According to r²SCAN + a Boltzmann size-effect model, orthorhombic Lu2Ni2In [Cmmm] (orientation-averaged, single crystal, totally diffuse boundaries (p = 0), setting with a < b) (remark: not checked against measurements; its bulk resistivity comes from a calculation that missed its lab check) has a 295 K resistivity of a 5 nm-thick film of 37.2 uOhm cm, a 295 K resistivity of a 10 nm-thick film of 28.0 uOhm cm, a 295 K resistivity of a 20 nm-thick film of 23.2 uOhm cm and a 295 K resistivity of a 50 nm-thick film of 20.5 uOhm cm. According to r²SCAN + a Boltzmann size-effect model, orthorhombic Nb3B4 [Immm] (single-crystalline, (010) top surface, I ∥ [100], specularity parameter p = 0 at all surfaces) (remark: not checked against measurements; its bulk resistivity comes from a calculation that missed its lab check) has a 295 K resistivity of a 5 nm-thick film of 17.9 uOhm cm, a 295 K resistivity of a 10 nm-thick film of 12.9 uOhm cm and a 295 K resistivity of a 20 nm-thick film of 10.3 uOhm cm. According to r²SCAN + a Boltzmann size-effect model, orthorhombic Nb5B6 [Cmmm] (top surface (101), transport along [10-1], monocrystalline, completely diffuse boundary scattering, cell chosen with a < b) (remark: not checked against measurements; its bulk resistivity comes from a calculation that missed its lab check) has a 295 K resistivity of a 5 nm-thick film of 23.1 uOhm cm, a 295 K resistivity of a 10 nm-thick film of 17.8 uOhm cm and a 295 K resistivity of a 20 nm-thick film of 15.0 uOhm cm.